Simulation summary

With RPBE//rev-vdW-DF2, we obtain for the reaction Cu(dmap)* → Cu(CH3N(CH3)CH2C(CH3)O)* + H* on Al-terminated θ-CuAl2(001) (dmap: 1-dimethylamino-2-propoxide) (remark: this method puts whole depositions too far uphill) a reaction energy for separately adsorbed reactants and products of 0.61 eV. Calculations on cyclo[CH2CH2CH2CHCH]* -> cyclo[CH2CH2CHCHCH]* + H* on Si-terminated CoSi2(111) with optB88-vdW//rev-vdW-DF2 (remark: not checked against measurements) yield a reaction energy for separately adsorbed reactants and products of 0.18 eV.